At the r²SCAN+D3(BJ) level, YAlCl6 in C2 shows a formation energy of -2.23 eV/atom. According to HSE06 hybrid DFT, MoCu in Pmma (on the lattice of MoIr) has a density of states within about 0.2 eV of the Fermi level of 0.519 states/eV per atom and a mean Fermi velocity of 5.223 10⁵ m/s. At the r2SCAN meta-GGA level, Mg2Au5P2 in P4/mmm (on the lattice of Mg2Pd5P2) shows a mean distance to the nearest neighbour of 2.463 Å and a mean distance from the Au site to its first shell of neighbours of 2.694 Å. According to PBEsol+SOC, Fe3Pt2 in P63/mmc has a density of states within about 0.2 eV of the Fermi level of 1.035 states/eV per atom, a largest spin moment on one atom of 3.092 μB and a largest orbital moment on one atom, in size of 0.101 μB.